Task: estimate the HSE06 result for SnNa$_{6}$O$_{5}$ in I4mm.
Answer: total magnetic moment per atom 0.00 μ_B/atom

Q: What does r²SCAN give for HfLiCsS$_{3}$ in Cmcm?
A: The total magnetic moment per atom is 0.00 μ_B/atom.

Q: What does r²SCAN give for IrNa$_{3}$H$_{6}$ in P2$_{1}$/c?
A: The total magnetic moment per atom is 0.00 μ_B/atom.

Q: What does r²SCAN give for SrRu2 in Fd-3m?
A: The total magnetic moment per atom is 0.75 μ_B/atom.